Calculated properties

Sn2GeSe4 (space group C2/m, no. 12) by optPBE-vdW → E_f -0.31 eV atom⁻¹
MgSn3O4 (space group C2/m, no. 12) by r²SCAN (remark: doubtful: it includes the strain energy of another functional's geometry) → E_f -1.70 eV atom⁻¹
AgAlSiTe4 (space group I-4), neutral Al-on-Si antisite, 35-atom cell, from the pure elements by GGA-PBEsol → formation energy -0.33 eV
YMnFeGe2, (100) thin film, film thickness ~8 Å by HSE → magnetic moment 1.20 Bohr magnetons per atom